[CHGNet 0.3.0 (machine-learned potential)] V2SnBaO8 (P-3m1): volume per atom = 17.3 Å³ per atom
[PET-OMat-S (machine-learned potential)] Mn3CuPtNi7 (Pmmm): volume per atom = 11.8 Å³ per atom
[DFT-r2SCAN] AlB4P3As2 (R3m): volume per atom = 14.1 Å³ per atom
[DD-r²SCANH] ScOI (C2/m): calculated E_gap = 3.80 eV
[vdW-DF-cx] Tl4MnHfF12 (R-3m), at 6 GPa: volume per atom = 14.6 Å³ per atom
[DFT (LDA)] NiSbSn (R-3m), -1.5% biaxial strain in the (0001) plane: calculated E_gap = 0.00 eV
[DFT-PBEsol] ordered Sn0.25Ge0.75S (Pmmm): volume per atom = 20.2 Å³ per atom
[PET-OMat-S (machine-learned potential)] Bi2AuPt (P-3m1) (remark: without LO-TO splitting): highest Γ-point phonon frequency = 150 cm⁻¹
[DFT-HSE06] Cd4OS3 (Pmn21), +3% uniaxial strain parallel to [100]: calculated lowest direct band-gap energy E_dir = 1.796 eV, elastic strain energy = 3.598 meV/atom, uniaxial stress (+ tensile, − compressive) = 1.588 GPa
[DFT-HSE06] NbB4 (Immm): bulk modulus B = 259 GPa
[DFT-r2SCAN] ordered BeHg0.5Zn0.5Se0.5Te1.5 (Pmm2): volume per atom = 25.5 Å³ per atom
[DFT-HSE06] In8CuBiNi2 (P422): formation energy from the elements = -0.04 eV/atom